Calculated properties

We ran DFT (PBE) on monoclinic copper chromium sulfide CuCr2S4 in C2/m, monoclinic (remark: not the ground state) and found that its density is 4.559 g/cm^3, its mean NN distance is 2.321 Å, its unit-cell parameter a is 12.54 Å, its lattice parameter b is 3.361 Å, its lattice parameter c is 5.684 Å and its conventional-cell β is 115.8 deg. We ran MACE-MPA-0 (machine-learned potential) on cubic ordered Sn0.375Si0.625 in P-43m, cubic (-2.4% strain applied along the [111] axis) and found that its lowest ω_opt(Γ) (< 0 if imaginary) is 78.04 1/cm. We ran PBE+D3(BJ) on tetragonal magnesium tin zinc oxide MgSn2ZnO4 in P4/nmm, tetragonal and found that its effective mass of electrons is 0.42 m_0. When rhombohedral lithium silver tantalum oxide LiAgTa2O6 in R3, rhombohedral (biaxially strained by -1% in the (0001) plane) is calculated with MACE-MPA-0 (machine-learned potential), the ΔE vs. the undeformed cell is 1.719 meV/atom and the ⟨σ∥⟩ (tension positive) is -2.366 GPa. We ran LDA (VWN)+U on a sheet of CoCl2 and found that its maximum spin magnetic moment on a single atom is 2.643 Bohr magnetons. We ran GFN1-xTB (tight binding) on hexagonal titanium molybdenum sulfide TiMoS4 in P-6m2, hexagonal (biaxially strained by -3% in the (0001) plane) (remark: doubtful: it relaxed to a cell whose proportions differ from the given one's by over 8%) and found that its atomic volume is 16.8 Å³ per atom. When ScYO3 in P3m1 is calculated with GW (G0W0@PBE), the calculated minimum direct energy gap is 5.975 eV. We ran DFT-LDA on trigonal yttrium cadmium selenide Y2CdSe4 in P3m1, trigonal (remark: doubtful: the gap is so narrow that the bands may be inverted) and found that its effective mass of electrons is 0.73 m_0.